First-principles data

Formula & System & Functional & Remark & ¹⁷O a$_{iso}$ [MHz] & Principal ¹⁷O HFCC (smallest in magnitude) [MHz] & ¹⁷O hyperfine principal value (intermediate in magnitude) [MHz] & ¹⁷O hyperfine principal value (largest in magnitude) [MHz] \\
\hline
a-InGaZnO$_{4}$ & O atom (neighbours Ga at 1.81 Å (which has 4 O), In at 2.07 Å (5 O), In at 2.11 Å (5 O); 3.23 Å from the defect) at an O vacancy (charge +1; the missing O was bonded to 2 In and 1 Ga; nearest metals In at 1.9 Å, In at 2.0 Å, Ga at 2.6 Å, Ga at 2.7 Å and In at 3.5 Å) & HSE06 on r2SCAN geometries & not checked against measurements; a learned potential made the glass & -33.6 & -22.8 & -22.9 & -55.1 \\